Calculated properties

Rh3InGaS2 (R-3m) by DFT-HSE06 (remark: doubtful: the cell and its end members may not have kept one structure) → enthalpy of mixing ΔH_mix from the R-3m end members Rh3In2S2 and Rh3Ga2S2 3.986 meV/atom